Calculated properties

A complex of substitutional Li on the Ga site and substitutional Ca on the Ga site in β-Ga2O3 (C2/m, no. 12) (charge -1, on the Ga site with 4 O at 1.84 to 1.87 Å and the Ga site with 6 O at 1.94 to 2.07 Å, atom: Ca with 7 O at 2.16 to 2.89 Å, part of the defect) was studied in r2SCAN ΔSCF (remark: such values missed their lab check, which had only other elements), where its Ca 2p core-level binding energy shift relative to substitutional Ca on the Ga site in charge state -1 equals 0.89 eV, its initial-state component of the Ca 2p XPS chemical shift, referenced to calcium substituting for gallium in the -1 charge state equals 0.98 eV and its final-state screening term in ΔEB(Ca 2p) relative to Ca_Ga(q = -1) equals -0.09 eV.

Within r2SCAN on r2SCAN+rVV10 geometries, a surface O atom (bonded to H and Ta, and to Ta of the adsorbate; level with the adsorbate-free surface's top heavy atom) beside the adsorbed product of the step O-H* + Ta(NMe2)5 → O-Ta(NMe2)4* + HNMe2 on Ta2O5 (amorphous, 4.7 surface OH per nm²) (coverage 0.79 per nm²) (remark: one small patch, and a learned potential made the glass; the surface is metastable, as it has a lower form; the product may have lower forms) is found to have a Bader effective charge of oxygen in the ground state of -1.26 e and a Bader charge on core-ionised O, counting the hole's positive charge of -0.89 e.

Within r2SCAN+rVV10, the reaction H2O(g) + H* → OH* + H2(g) (exchange with a surface group; the molecule's H atom bonds to the surface group's H atom, and the rest of the molecule stays on the surface) at a surface Al atom on otherwise uncovered AlN(11-20) (1.07 nm² cell) is found to have a ΔE_ZPE for reactant adsorption before reaction of 0.12 eV and a zero-point energy correction to the reaction energy (separated reactants to separated products) of -0.12 eV.

The reaction Al-O + H2O → Al-OH + H-O of one molecule with one Al-O bond in amorphous phase of LaAlO3 (at one 1.71 Å bond picked for a low transition state, with the attacked Al bonded to 4 O, and the leaving O to 1 Al and 2 La at angles of 128° and 130° to the bond) was studied in PBE0-D3(BJ) on r2SCAN+rVV10 geometries (remark: the same calculation in r2SCAN+rVV10 missed its lab check on reaction energies; a learned potential made the glass; other bonds change too; the search is unsure in glasses with a metal; the attacked bond doesn't fully break; includes a lasting rearrangement of the glass), where its ΔE_rxn (vs. free molecule + empty glass, negative = favourable) equals -0.84 eV.

Within HSE06 on r2SCAN+rVV10 geometries, (Sc, P):HfO2, antipolar orthorhombic Pbca, Sc/(all cations) = 3.12%, P/(all cations) = 3.12% (stress-free, one quasi-random Hf30ScPO64 cell) (remark: not checked against measurements) is found to have a computed electronic band gap (counting any defect levels) of 5.75 eV.

A surface Ta atom (bonded to 3 N and H, and to C and Si of the adsorbate; level with the adsorbate-free surface's top heavy atom; one of 2 alike) beside reacted SiMe3Cl (split into C2H6Si (on Ta), CH3 (on Ta) and Cl (on Ta)) on bare θ-TaN(0001), ending in Ta (coverage 1.12 per nm²) was studied in r2SCAN ΔSCF on r2SCAN+rVV10 geometries (remark: its lab check passed, but had no case like this; the surface is metastable, as it has a lower form; its calibration, in a metal, may not carry over; other products may be lower), where its Ta 4f7/2 core-level binding energy relative to EF (calibrated against one experimental peak) equals 22.73 eV.

Within ωB97M-V//ωB97X-D3(BJ), the gas-phase dissociation P(NEt2)2(OH)⁺ → P(NEt2)2 + OH⁺ (remark: not checked against measurements) is found to have a 0 K dissociation energy of 10.10 eV.

Within PBEsol ΔSCF on r2SCAN+rVV10 geometries, a C atom (in a molecule with no bond to the surface; bonded to 3 H and C; one of 3 alike) of intact adsorbed tBuCOOH on hydroxylated α-Al2O3(0001) (15.3 bridging OH/nm²) (coverage 0.73 per nm²) (remark: not checked against measurements) is found to have a core-level C 1s binding-energy shift (relative to C bonded to 3 H and C in gaseous tBuCOOH, a mean over 3 such atoms) of -0.89 eV.

Within r2SCAN ΔSCF on r2SCAN+rVV10 geometries, a surface O atom (bonded to Si, and to Ge of the adsorbate; 0.3 Å below the adsorbate-free surface's top heavy atom; one of 2 alike) beside the adsorbed product of the step O-H* + O-GeI3* → (O)2GeI2* + HI (earlier: GeI4 binds at O-H and loses I as HI) on SiO2 (amorphous, 4.1 surface OH per nm²) (coverage 0.69 per nm²) (remark: its lab check passed, but had no case like this; one small patch, and a learned potential made the glass; the surface is metastable, as it has a lower form; the product may have lower forms) is found to have an O 1s binding energy (referenced to the vacuum level of the adsorbate-free surface, calibrated to one measured line) of 537.85 eV, an O 1s CLS relative to the substrate component of -0.35 eV, an O 1s BE shift from the substrate line (initial-state part only) of 0.21 eV and a final-state relaxation term in BE(O 1s) − BE(substrate O 1s) of -0.56 eV.

Within DFT (PBEsol), S migration by the vacancy mechanism in C (Fd-3m) (path: the lowest for long-range travel, on C's site, paired with a vacancy of C, charge 0) (remark: the same calculation in r2SCAN missed its lab check) is found to have a lowest eigenvalue of the saddle-point elastic dipole tensor relative to the orientation-averaged ground state (positive for lattice expansion) of -20.9 eV, a middle eigenvalue of ΔP = P_saddle − ⟨P_ground state⟩, with ⟨ ⟩ the average over orientations (positive for lattice expansion) of 23.2 eV and a maximum eigenvalue of the elastic dipole difference P_saddle − ⟨Pgs⟩, with ⟨ ⟩ the average over orientations (positive = expansive) of 39.2 eV.

An O atom (bonded to 1 Ga and 2 Zn at 1.81 to 1.97 Å) in amorphous Ga-Zn-O with Ga:Zn = 1:1 (defect-free, quenched sample 3) was studied in DFT (r2SCAN) (remark: such values missed their lab check; a learned potential made the glass; the sign means little, as η is near 1), where its ¹⁷O quadrupole coupling C_Q (eQV_zz/h) equals 5.27 MHz and its ηQ equals 0.99.

Within rev-vdW-DF2//r2SCAN+rVV10, the reaction 1/2 Cl2(g) → Cl(surface) on GaAs(110) + 3.0 Cl/nm² (adsorbed on the bare surface) (1.35 nm² cell) (remark: r2SCAN+rVV10 missed its lab check on metals; a rebuilt layer, which a real surface needn't reach) is found to have an integral reaction energy at this coverage, averaged from zero coverage of -1.86 eV and an avg. reaction energy, initial coverage 1.5 nm⁻², final coverage as stated of -2.16 eV.